DFT results

With rev-vdW-DF2, we obtain for the Mo₅Si₃(110) surface in I4/mcm (outer planes as cut: Mo2Si2/Mo2/Si/Mo2 at depths of 0.0/1.4/2.3/2.4 Å, axes: 9.7 × 9.7 × 4.9 Å) (remark: not checked against measurements) a γ_surf (at mid-range chemical potentials) of 2.65 J m⁻², a γ_surf (Si-poor limit) of 2.67 J m⁻² and a γ_surf (Si-rich limit) of 2.64 J m⁻². With ωB97M-V with measured sublimation enthalpies, we obtain for the reaction 5 Al(C2H5)3(g) + TaCl5(g) → Ta(s) + 5 Al(C2H5)2Cl(g) + 5/2 C2H4(g) + 5/2 C2H6(g) (remark: this method missed its lab check) a reaction enthalpy ΔH at T = 298 K of -2.55 eV. With ωB97M-V/C-PCM//B3LYP-D4 with no outer waters and a literature proton hydration energy, we obtain for the aqueous equilibrium [Cd(H2O)7]²⁺ ⇌ [Cd(OH)(H2O)5]⁺ + H2O + H⁺ (remark: the same calculation in ωB97M-V/SMD missed its lab check) a −log₁₀ Ka (T = 25 °C) of 6.6. With ωB97X-D3(BJ), we obtain for gaseous SiFBrI2⁺ (doublet, cation of: bromofluorodiiodosilane) a q_Hirshfeld(Si) of 0.38 e, a q_Hirshfeld(F) of -0.14 e, a q_Hirshfeld(Br) of 0.10 e, a Hirshfeld partial charge on each iodine atom of 0.33 e, a Hirshfeld ρs(Si) of 0.01 and a Hirshfeld ρs(F) of 0.00. With RPBE//rev-vdW-DF2, we obtain for the reaction Al(CH3)3* → Al(CH3)2* + CH3* on Al/Ni-terminated NiAl(110) precovered with 7.5 CH3 per nm² (0.94 nm² cell) (remark: the barrier may be too high, as the path starts above the reactants' lowest state; the saddle has no imaginary mode on a rigid slab; the reactant is unbound in this method, so this means little) an activation energy from the adsorbed reactant of 2.19 eV. Calculations on gaseous Pt(PF3)4⁻ (doublet, anion of: tetrakis(trifluorophosphine)platinum) with ωB97X-D3(BJ) yield a zero point energy (ZPE) of 1.078 eV. With scalar-relativistic ωB97M-V, we obtain for a free pair of neutral palladium and lead atoms (lowest electronic state found, relative to the separate atoms) (remark: not checked against measurements; lacks spin-orbit coupling, which matters here) an E_int at R = 1.2 Å of 135.2 eV, an E_int at R = 1.3 Å of 88.06 eV, an E_int at R = 1.4 Å of 56.90 eV, an E_int at R = 1.5 Å of 36.41 eV, an E_int at R = 1.6 Å of 22.79 eV and an E_int at R = 1.8 Å of 7.775 eV. Calculations on Ti(CH₃C(CH₂)CH₃)(CH₃)Cl₂/Al₃Ti(110) (Al-terminated) with optB88-vdW//rev-vdW-DF2 (remark: the same calculation in rev-vdW-DF2 missed its lab check) yield a formation energy referenced to solid Ti and gas-phase CH₄, HCl and H₂ of -1.00 eV. With PBEsol on HSE06 geometries, we obtain for N on O's site in β-Ga2O3 in C2/m (charge +2, spin 1/2, on the O site with 3 Ga at a mean 1.91 Å, about C1 symmetry) a total spin population on the Ga atoms of 0.02 electrons, a total spin population on the N atoms of 0.62 electrons and a total spin population on the O atoms of 0.36 electrons. Calculations on an O atom (in C5H10O2; bonded to H and C) of reacted tBuCOOH (turned into C6H13O2 (with CH3 from the slab, on Si)) on amorphous SiO₂ surface at a coverage of 4.1 Si-CH₃ groups per nm² (coverage 0.69 per nm²) with PBEsol ΔSCF on r2SCAN+rVV10 geometries (remark: its lab check passed, but had no case like this; one small patch, and a learned potential made the glass; other products may be lower) yield an O 1s core ionization energy (relative to the vacuum level of the surface with no adsorbate, calibrated using one experimental peak) of 537.83 eV and an O 1s core-level shift with respect to the substrate line of 0.52 eV. Calculations on the mean spectrum of 32 random O atoms in low-density amorphous InGaZnO₄ (5.24 g/cm³) (defect-free, 1 eV broadening, energy scale calibrated to ZnO's measured peak) with r2SCAN with half a core hole (remark: such values missed their lab check; a learned potential made the glass) yield a photon energy at which the O K-edge absorption cross section first reaches 0.25 Mb of 531.94 eV, an O K-edge XAS centroid (528–548 eV) of 538.85 eV and a position of the only O K-edge absorption peak of 536.8 eV. With ωB97M-V//ωB97X-D3(BJ), we obtain for the gas-phase dissociation SiOF2⁻ → SiF2 + O⁻ (remark: not checked against measurements) an energy of dissociation at 0 K of 5.11 eV.